Computed values

Q: What does HSE06 + spin-orbit coupling give for electron carriers in Cd4 S3 Se1 (space group Pmn2$_{1}$, orthorhombic)?
A: The Seebeck coefficient at 300 K (doping 1e+18 per cm³) is -260 μV/K, the Seebeck coefficient at 300 K (doping 1e+19 per cm³) is -98 μV/K and the Seebeck coefficient at 300 K (doping 1e+20 per cm³) is -26 μV/K.

Q: What does HSE06 + spin-orbit coupling give for electron carriers in Hg2 Te3 Zn1 (space group Cc, monoclinic)?
A: The Seebeck coefficient at 900 K (doping 1e+18 per cm³) is -193 μV/K and the Seebeck coefficient at 900 K (doping 1e+19 per cm³) is -114 μV/K.

Q: What does r2SCAN+rVV10 give for P4 Sr3 (space group Fdd2, orthorhombic)?
A: The isochoric specific heat at 298 K is 0.417 J/(g K).

Q: What does HSE06 + spin-orbit coupling give for electrons in Sr2CeO4 (space group Pbam) (remark: The electrons are so heavy that they may hop rather than move in bands, which the calculation assumes)?
A: The Seebeck coefficient at 600 K (doping 1e+18 per cm³) is -816 μV/K, the Seebeck coefficient at 600 K (doping 1e+19 per cm³) is -618 μV/K, the Seebeck coefficient at 600 K (doping 1e+20 per cm³) is -419 μV/K and the Seebeck coefficient at 600 K (doping 1e+21 per cm³) is -220 μV/K.

Task: estimate the DFT (r2SCAN) result for Dy1 Ge1 Sn1 (space group Cmcm, orthorhombic).
Answer: highest mode slope 3.4 cm-1/GPa, highest mode Gruneisen parameter 1.17, least Gruneisen parameter of modes from 50 cm-1 0.65 and bulk modulus 70 GPa

Task: estimate the r2SCAN+U result for orthorhombic yttrium cobaltite (absolute temperature 600 K).
Answer: cubic forces at classical thermal displacements percent of harmonic 20, four phonon percent of heat carrying phonons scattering 8 and tunnelling percent of conductivity 11

Task: estimate the r2SCAN + spin-orbit coupling result for positive charge carriers (holes) in Bi2 S2 Te1 (space group R3m, rhombohedral) (remark: The undoped crystal's own electrons and holes change the coefficient by 10 μV/K or more up to 10¹⁸ per cm³ at 300 K, up to 10¹⁹ at 600 K and up to 10²⁰ at 900 K, and the second set's often at heavier doping and lower temperature too. Those values, of which some even have their sign reversed, hang on the gap, and on giving electrons and holes the same relaxation time. r2SCAN usually makes a gap too narrow. HSE06 gives these bands a gap of 0.31 eV).
Answer: Seebeck coefficient at 300 K (doping 1e+18 per cm³) 399 μV/K, Seebeck coefficient at 300 K (doping 1e+19 per cm³) 261 μV/K, Seebeck coefficient at 300 K (doping 1e+20 per cm³) 154 μV/K and Seebeck coefficient at 300 K (doping 1e+21 per cm³) 58 μV/K

Q: What does r2SCAN + spin-orbit coupling give for positive charge carriers (holes) in N2 Se1 Te2 Y4 (space group C2/m, monoclinic) (remark: The undoped crystal's own electrons and holes change the coefficient by 10 μV/K or more up to 10¹⁸ per cm³ at 600 K and up to 10¹⁹ at 900 K, and the second set's often at heavier doping and lower temperature too. Those values hang on the gap, and on giving electrons and holes the same relaxation time. r2SCAN usually makes a gap too narrow. HSE06 gives these bands a gap of 1.05 eV)?
A: The highest power factor over relaxation time (300 K) is 11 ×10¹⁰ W/(m K² s), the highest power factor over relaxation time (600 K) is 25 ×10¹⁰ W/(m K² s) and the highest power factor over relaxation time (900 K) is 36 ×10¹⁰ W/(m K² s).

Q: What does r2SCAN + spin-orbit coupling give for positive charge carriers (holes) in Ni1 P1 Ta1 (space group Pnma, orthorhombic) (remark: The undoped crystal's own electrons and holes change the coefficient by 10 μV/K or more up to 10²¹ per cm³ at 300 K, up to 10²¹ at 600 K and up to 10²¹ at 900 K, and the second set's often at heavier doping and lower temperature too. Those values hang on the overlap, and on giving electrons and holes the same relaxation time. r2SCAN can close a real gap. HSE06 gives these bands no gap)?
A: The Seebeck coefficient at 300 K (doping 1e+18 per cm³) is 23 μV/K, the Seebeck coefficient at 300 K (doping 1e+19 per cm³) is 24 μV/K, the Seebeck coefficient at 300 K (doping 1e+20 per cm³) is 30 μV/K and the Seebeck coefficient at 300 K (doping 1e+21 per cm³) is 41 μV/K.

Q: What does r2SCAN + spin-orbit coupling give for Ag2 Ge1 S3 (space group Cc, monoclinic) (remark: The undoped crystal's own electrons and holes change the coefficient by 10 μV/K or more up to 10¹⁹ per cm³ at 900 K, and the second set's often at heavier doping and lower temperature too. Those values, of which some even have their sign reversed, hang on the gap, and on giving electrons and holes the same relaxation time. r2SCAN usually makes a gap too narrow. HSE06 gives these bands a gap of 1.54 eV)?
A: The undoped Seebeck coefficient (best conducting, 600 K) is -528 μV/K, the undoped Seebeck coefficient (best conducting, 900 K) is -369 μV/K, the undoped Seebeck coefficient (second, 600 K) is -604 μV/K, the undoped Seebeck coefficient (second, 900 K) is -408 μV/K, the undoped Seebeck coefficient (third, 600 K) is -646 μV/K and the undoped Seebeck coefficient (third, 900 K) is -428 μV/K.

Task: estimate the r2SCAN+rVV10 result for Al2 Mg1 Se3 Te1 (space group P1, triclinic) (absolute temperature 300 K).
Answer: frequency below which heat is carried in 100 nm grains (50%) 51 cm-1 and frequency below which heat is carried in 100 nm grains (90%) 108 cm-1

Task: estimate the r2SCAN+U+rVV10 result for Br3 Rb1 Ti1 (space group P-1, triclinic).
Answer: nearest neighbours (Ti–Br) 2.68 Å and nearest neighbours (Rb–Br) 3.50 Å